Simulation summary

periclase (MgO), Hg replacing Mg, charge -1, spin 1/2, about Oh symmetry, nucleus: Mg with 6 O at 2.10 to 2.13 Å, 2.97 Å from the atom with the most spin, mean of 12 alike by r²SCAN on HSE06 geometries => e²qQ/h for ²⁵Mg 2.79 MHz, spin density integrated over the atom's Voronoi cell 0.003 electrons